Simulation summary

[r2SCAN+rVV10] Ba2SiSe3S (P21): shear modulus = 18 GPa, Young's modulus = 46 GPa